Calculated properties

- O₆PbSrTi₂ (Fm-3m): DFT-LDA lowest optical-branch frequency at the BZ center (negative for an imaginary mode) -89.61 1/cm, average electronic part of the relative permittivity 7.495, n_avg (long-wavelength limit, mean over directions) 2.738, ne − no 0.000 [lab value: Pb0.5Sr0.5TiO3 (alloy): refractive index = 2.27 (film, at 532 nm)]
- CrF₅Pb (P2₁/c): PBE+U net spin moment 0.00 μB/atom
- TiSnSe4 (P2/m): optB88-vdW incompressibility 33 GPa
- fergusonite NbO₄Y (C2/c): DFT (PBEsol) (remark: without LO-TO splitting) highest-frequency Γ mode without LO–TO splitting 799 1/cm [lab value: highest zone-centre phonon = 815 cm⁻¹ (M fergusonite (monoclinic), powder, Raman-active modes only, Raman spectroscopy)]